Calculated properties

Sn2S2SeTe in P3m1, #156 by PBE+D3(BJ) -> lattice constant a 3.797 Å, lattice constant c 24.19 Å, density 5.587 g/cm³, mean distance to the nearest neighbour 2.698 Å, shortest distance from Sn to its first shell of neighbours 2.618 Å, longest distance from Sn to its first shell of neighbours 2.933 Å
zinc-blende CdS in F-43m, #216, P = 4 GPa by GW (G0W0@PBE) -> calculated smallest direct gap 2.081 eV [measured: CdS (sphalerite, F-43m) at ambient pressure: band gap = 2.42 eV (298 K)]
Pb4GeCSn2 in Pm, #6 by PBEsol -> formation energy 0.4 eV per atom
ZnCdMgO3 in P3m1, #156 by MACE-MPA-0 (machine-learned potential) -> elastic constant C44 20.13 GPa